Simulation summary

Formula; Space group; Case; Method; Remark; Result
Na2SrThTe4; #10; Cl_{Te} defect (next to 3 Na, 1 Sr and 2 Th), substitution level 1/16; DFT-PBEsol; doubtful; "total spin moment per cell 0.111 μB; largest local spin magnetic moment μ_spin 0.024 μB"
LiC2HO2; #2; N_{O} defect (site 2 of 2), substitution level 1/16; DFT-PBEsol; doubtful: the cell isn't fully relaxed; "total spin moment per cell 1 μB; largest local spin magnetic moment μ_spin 0.442 μB"
Ba4SSe3; #166; neutral v_{Ba} defect (next to 3 S and 3 Se), supercell of 32 atoms; DFT-PBEsol; doubtful: the moment doesn't fit the electron count, so bands are partly filled on this k-mesh; "total spin moment per cell 1.532 μB; largest local spin magnetic moment μ_spin 0.216 μB"
Ba2LaNbO6; #12; Ir_{Nb} defect, substitution level 1/4; rev-vdW-DF2; -; total spin moment per cell 2 μB
delafossite copper aluminum oxide; #166; Ti_{Al} defect, substitution level 1/16; DFT-r2SCAN; -; total spin moment per cell 1 μB
CsAgS3; #15; Sb_{S} defect (6-fold site), substitution level 1/24; DFT-r2SCAN; -; "total spin moment per cell 1 μB; largest local spin magnetic moment μ_spin 0.233 μB"
RbLaTl2Br6; R3; Ba substituting for Rb, 1 in 4; DFT-r2SCAN; -; "total spin moment per cell 1 μB; largest local spin magnetic moment μ_spin 0.166 μB"
Al2O3; Pbcn; Te substituting for Al, 12.5% Te; mBJ; -; "total spin moment per cell 1 μB; largest local spin magnetic moment μ_spin 0.521 μB"
GaAl2N3; #157; neutral v_{Al} defect (site 2 of 2), supercell of 36 atoms; PBEsol+SOC; -; "total spin moment per cell 2.999 μB; largest local spin magnetic moment μ_spin 0.438 μB; maximum magnitude of the site-projected orbital moment 0.001 μB"
In2GaAl3As6; #157; Ge_{Al} defect, substitution level 1/9; MS0; doubtful; "total spin moment per cell 0.271 μB; largest local spin magnetic moment μ_spin 0.034 μB"
Sc2ZnVO6; P1; neutral Sc vacancy (site 1 of 2), 30-atom cell; DFT-r2SCAN; -; "total spin moment per cell 0.000 μB; largest local spin magnetic moment μ_spin 0.000 μB"
YScCu2O2Se2; #99; neutral Cu_{Se} defect (site 2 of 2), supercell of 32 atoms; r2SCAN+rVV10; -; "total spin moment per cell 1 μB; largest local spin magnetic moment μ_spin 0.084 μB"
double perovskite Cs2NaSbCl6; -; neutral Na_{i} defect, supercell of 30 atoms; DFT-r2SCAN; -; "total spin moment per cell 1 μB; largest local spin magnetic moment μ_spin 0.370 μB"
Y2Sc3InN6; Pm; neutral Y vacancy (site 1 of 2), 24-atom cell; MVS; doubtful: the moment doesn't fit the electron count, so bands are partly filled on this k-mesh; "total spin moment per cell 2.706 μB; largest local spin magnetic moment μ_spin 0.357 μB"
TaMnFeSn; #216; neutral v_{Mn} defect, supercell of 32 atoms; r2SCAN+rVV10; doubtful: the moment doesn't fit the electron count, so bands are partly filled on this k-mesh; "total spin moment per cell 30.56 μB; largest local spin magnetic moment μ_spin 3.025 μB"
antifluorite dimagnesium carbide; -; Rh_{Mg} defect, 2.5% Rh doping; DFT-r2SCAN; doubtful: the cell's symmetry or starting geometry may have kept it from a lower structure; "total spin moment per cell 3 μB; largest local spin magnetic moment μ_spin 1.229 μB"
Ti7FeIn4N4; P-3m1; middle pair; DFT-HSE06; -; "total spin moment per cell 6.219 μB; largest local spin magnetic moment μ_spin 3.265 μB"
MgCr5Se8; I-4m2; Mo substituting for Cr (4-fold site), 1 in 10; SOGGA; -; "total spin moment per cell 31.97 μB; largest local spin magnetic moment μ_spin 3.590 μB"
Ba3InS4Cl; I4/mcm; neutral Ba vacancy (10-fold site), 36-atom cell; DFT-HSE06; -; "total spin moment per cell 2 μB; largest local spin magnetic moment μ_spin 0.213 μB"
In5GaP2Sb4; Pmm2; Mg substituting for In (site 4 of 5), 1 in 10; DFT (LDA); doubtful; "total spin moment per cell 0.000 μB; largest local spin magnetic moment μ_spin 0.000 μB"
Be2BO3F; #167; Si_{B} defect, substitution level 1/6; DFT-r2SCAN; -; "total spin moment per cell 1 μB; largest local spin magnetic moment μ_spin 0.134 μB"
chalcopyrite copper aluminum disulfide; #122; W_{Al} defect, substitution level 1/8; PBEsol+SOC; -; "total spin moment per cell 0.951 μB; largest local spin magnetic moment μ_spin 0.575 μB; maximum magnitude of the site-projected orbital moment 0.027 μB"
3R-ScCuO2; -; Se_{Cu} defect, substitution level 1/7; BEEF-vdW; -; "total spin moment per cell 0.999 μB; largest local spin magnetic moment μ_spin 0.274 μB"
β-NaFeO2-type zinc germanium nitride; -; Si_{N} defect (site 1 of 2), substitution level 1/16; DFT-r2SCAN; -; "total spin moment per cell 1 μB; largest local spin magnetic moment μ_spin 0.246 μB"
ScAgSe2; P-3m1; Ti substituting for Sc, 1 in 9; DFT-PBEsol; doubtful: the moment doesn't fit the electron count, so bands are partly filled on this k-mesh; "total spin moment per cell 0.554 μB; largest local spin magnetic moment μ_spin 0.417 μB"
K2P2O5F2; #15; neutral v_{K} defect, supercell of 44 atoms; PBEsol+U; -; "total spin moment per cell 1 μB; largest local spin magnetic moment μ_spin 0.121 μB"
Na2LiTlCl6; R3; neutral Na-on-Tl antisite, 40-atom cell; optB88-vdW; -; "total spin moment per cell 1.998 μB; largest local spin magnetic moment μ_spin 0.381 μB"
LiH2OCl; #51; S_{Cl} defect, substitution level 1/8; MS1; -; "total spin moment per cell 1 μB; largest local spin magnetic moment μ_spin 0.521 μB"
LaIrO4; #14; Rh_{Ir} defect, substitution level 1/4; DFT-r2SCAN; -; total spin moment per cell 3.986 μB
stibnite (antimony trisulfide); -; As_{S} defect (2-fold site), substitution level 1/24; DFT (LDA); -; "total spin moment per cell 1 μB; largest local spin magnetic moment μ_spin 0.546 μB"
enargite (Cu3AsS4); -; Mn_{As} defect, substitution level 1/4; r2SCAN+rVV10; -; "total spin moment per cell 2.094 μB; largest local spin magnetic moment μ_spin 3.376 μB"
Al5As4Sb; Imm2; neutral As vacancy (site 1 of 2), 30-atom cell; r2SCAN+rVV10; doubtful: the moment doesn't fit the electron count, so bands are partly filled on this k-mesh; "total spin moment per cell 0.889 μB; largest local spin magnetic moment μ_spin 0.105 μB"